DFT results

At the DFT-r2SCAN level, interstitial Mo in Zn2SnO4 (P4122) shows a Q$_{Bader}$(Mo), q = +6 of 2.84 e and a Q$_{Bader}$(Mo), q = +5 of 2.59 e.